DFT results

- tetragonal Mo1 Pt6 Zn1 in P4/mmm: HSE12 N(E) within ~0.2 eV of E_F 0.391 states/eV per atom
- monoclinic C1 Ge3 Hf1 Nb1 Si2 in Cm: DFT-r2SCAN N(E) within ~0.2 eV of E_F 0.320 states/eV per atom
- tetragonal Ge1 La1 Rh1 in I41md: DFT-HSE06 N(E) within ~0.2 eV of E_F 0.437 states/eV per atom
- orthorhombic C2 Ta2 Ti1 in Immm: DFT-HSE06 N(E) within ~0.2 eV of E_F 0.325 states/eV per atom, isotropic shear modulus μ (Hill approximation) 131.6 GPa, Young's modulus E in the Hill approximation 333.7 GPa, Voigt-Reuss-Hill Poisson ratio ν_VRH 0.268, longitudinal acoustic velocity (polycrystalline average) 6.025 km s⁻¹, aggregate shear-wave velocity V_S 3.394 km s⁻¹
- LiRhTe2 in P-3m1: DFT-PBEsol N(E) within ~0.2 eV of E_F 0.318 states/eV per atom, ⟨v_F⟩ 3.970 10⁵ m/s, isotropic shear modulus μ (Hill approximation) 33.47 GPa, Young's modulus E in the Hill approximation 83.51 GPa, elastic stiffness coefficient c11 135.7 GPa, elastic stiffness coefficient c12 54.48 GPa
- tetragonal Ag1 O1 Y1 in P4/nmm: BLYP N(E) within ~0.2 eV of E_F 0.141 states/eV per atom
- Ca2PtPd in Fm-3m: OFR2 N(E) within ~0.2 eV of E_F 0.240 states/eV per atom
- ZrNbP in I4/mmm: r2SCAN+SOC N(E) within ~0.2 eV of E_F 0.494 states/eV per atom
- orthorhombic Mo2 Si3 Ti1 in Amm2, +1.5% uniaxial strain along [010], other dimensions held: DFT-PBEsol N(E) within ~0.2 eV of E_F 0.168 states/eV per atom, strain energy 3.545 meV atom⁻¹, uniaxial stress σ (positive in tension) 5.254 GPa
- orthorhombic Mo1 Nb1 Ta1 W1 in Cmm2: DFT-r2SCAN N(E) within ~0.2 eV of E_F 0.687 states/eV per atom, ⟨v_F⟩ 5.849 10⁵ m/s, free-carrier plasma energy averaged over all directions 7.276 eV, orientation-averaged ρλ product 7.311 10⁻¹⁶ Ω m²
- rhombohedral C1 Ga1 W2 in R3m: rMS-RPBEl N(E) within ~0.2 eV of E_F 0.625 states/eV per atom, ⟨v_F⟩ 4.468 10⁵ m/s
- rhombohedral Ca1 Pd2 Sn1 in R-3m, +4.5% uniaxial strain along [1-100]: LDA (VWN) N(E) within ~0.2 eV of E_F 0.505 states/eV per atom, ⟨v_F⟩ 6.952 10⁵ m/s
- SrPdCu2 in R-3m, on the lattice of SrAgCu2: DFT-HSE06 (remark: doubtful) N(E) within ~0.2 eV of E_F 0.303 states/eV per atom
- NiAs-type AuSn: DFT-PBEsol N(E) within ~0.2 eV of E_F 0.328 states/eV per atom, ⟨v_F⟩ 11.51 10⁵ m/s
- cubic Ag1 Pd1 Ti2 in Fm-3m, on the lattice of Sc2PdAg: DFT (LDA) N(E) within ~0.2 eV of E_F 1.917 states/eV per atom, ⟨v_F⟩ 1.992 10⁵ m/s, electron spin polarization in an energy window around E_F 9.50 %, largest local magnetic moment (spin contribution) 0.200 μ_B
- tetragonal Au1 Ta1 in P4/nmm, -2.4% uniaxial strain along [100]: DFT-PBEsol N(E) within ~0.2 eV of E_F 0.778 states/eV per atom, ⟨v_F⟩ 5.043 10⁵ m/s, uniaxial stress σ (positive in tension) -4.542 GPa
- rhombohedral Al4 Pt2 Ru1 in R-3m, -1% uniaxial strain along [0001]: DFT-r2SCAN N(E) within ~0.2 eV of E_F 0.257 states/eV per atom, strain energy 1.190 meV atom⁻¹, uniaxial stress σ (positive in tension) -2.549 GPa
- orthorhombic Al1 Ca3 In2 in Cmmm: DFT-HSE06 N(E) within ~0.2 eV of E_F 0.342 states/eV per atom
- Ti4AlN2S in P-6m2: r2SCAN-L N(E) within ~0.2 eV of E_F 0.519 states/eV per atom
- tetragonal Hf1 Ti2 Zn1 in P4/mmm: TM N(E) within ~0.2 eV of E_F 1.022 states/eV per atom
- monoclinic Cs1 F2 O2 in C2/m: DFT-PBEsol (remark: doubtful: the average over energy may be far from the value at the Fermi level itself, and can even change the other way) N(E) within ~0.2 eV of E_F 1.077 states/eV per atom
- Li3Ga in Fm-3m, -3.6% biaxial strain in the (110) plane, other dimensions held: WC N(E) within ~0.2 eV of E_F 0.380 states/eV per atom, ⟨v_F⟩ 8.250 10⁵ m/s
- hexagonal Al2 B6 Zn1 in P6/mmm, on the lattice of MgAl2B6: HSE12s+SOC N(E) within ~0.2 eV of E_F 0.082 states/eV per atom
- rhombohedral Ga2 In1 Se2 in R3m: SG4 N(E) within ~0.2 eV of E_F 0.298 states/eV per atom
- tetragonal Cd1 Pd2 Ti1 in P4/mmm: DFT-r2SCAN N(E) within ~0.2 eV of E_F 0.720 states/eV per atom, ⟨v_F⟩ 3.651 10⁵ m/s, free-carrier plasma energy averaged over all directions 4.814 eV, bare in-plane plasma frequency ω_p,ab 4.801 eV, c-axis Drude plasma frequency 4.838 eV, orientation-averaged ρλ product 10.11 10⁻¹⁶ Ω m²
- orthorhombic Mg5 Pt3 in Cmmm: HISS (remark: doubtful: it relaxed to a cell whose proportions differ from the given one's by over 8%) N(E) within ~0.2 eV of E_F 0.230 states/eV per atom
- orthorhombic Ga2 In3 Rh1 in Immm: DFT-r2SCAN N(E) within ~0.2 eV of E_F 0.394 states/eV per atom
- tetragonal Nb3 Ta2 Ti1 in P4/mmm, -1.5% uniaxial strain along [110]: DFT-PBEsol N(E) within ~0.2 eV of E_F 1.619 states/eV per atom, strain energy 1.128 meV atom⁻¹, uniaxial stress σ (positive in tension) -1.593 GPa
- rhombohedral Mo3 Nb2 in R-3m, at 4 GPa: DFT-PBEsol N(E) within ~0.2 eV of E_F 0.574 states/eV per atom
- Nb2Al in I4/mmm: DFT-PBEsol N(E) within ~0.2 eV of E_F 1.043 states/eV per atom, ⟨v_F⟩ 2.855 10⁵ m/s
- tetragonal Mo1 Ta2 W2 in I4mm: optB86b-vdW N(E) within ~0.2 eV of E_F 0.510 states/eV per atom
- RhNiCu6 in P4/mmm: DFT-PBEsol N(E) within ~0.2 eV of E_F 0.737 states/eV per atom, isotropic shear modulus μ (Hill approximation) 53.39 GPa, Young's modulus E in the Hill approximation 146.4 GPa, elastic stiffness coefficient c11 217.9 GPa, elastic stiffness coefficient c12 180.9 GPa, elastic stiffness coefficient c13 171.4 GPa